DFT results

Ag<sub>3</sub>CuAl<sub>2</sub> intermetallic (space group P4mm), (110) slab, 10.7 Å thick film
functional: DFT (LDA)
E<sub>vac</sub> − E<sub>F</sub>: 4.7 eV

Ge<sub>2</sub>SnTe<sub>4</sub> (space group P-1), Sb<sub>Ge</sub> center, on 1 of 10 sublattice sites
functional: DFT-PBEsol
cell parameter a: 4.053 Å
length of lattice vector b: 7.093 Å
c-axis lattice parameter: 8.238 Å
average distance from the impurity site to the 6 nearest atoms: 3.017 Å
relative change in volume per atom: 1.698 %

PdNi4 (space group C2/m), (100) surface, 7.2 Å film
functional: PBEsol+SOC
E<sub>vac</sub> − E<sub>F</sub>: 4.9 eV

AlN (space group P42/mnm), (110) surface, 16.8 Å film
functional: PET-OMat-S (machine-learned potential)
surface energy σ: 2.3 J m⁻²

Ca3Cu2Zn2P4 (space group P-3m1), Sb substituting for P (3-fold site), 1 in 12
functional: HISS
theoretical widest DOS gap near the Fermi level E<sub>F</sub>: 0.823 eV
theoretical occupied-unoccupied gap: 0.823 eV

La<sub>3</sub>TiAl<sub>2</sub>O<sub>9</sub> (lanthanum titanium aluminum oxide) (space group Cmmm)
functional: BEEF-vdW
mean density of states in a window of roughly ±0.4 eV centred on E<sub>F</sub>: 0.449 states/eV per atom
spin polarization near the Fermi level: 21.15 %
highest spin magnetic moment among all atomic sites: 0.658 μB

MoIr2 (space group Pnma)
functional: DFT-r2SCAN
mean density of states in a window of roughly ±0.4 eV centred on E<sub>F</sub>: 0.512 states/eV per atom

YMnVSi<sub>2</sub> (yttrium manganese vanadium silicide) (space group I-4m2)
functional: PET-OMat-S (machine-learned potential)
remark: without LO-TO splitting
highest optical phonon frequency at Γ: 391 1/cm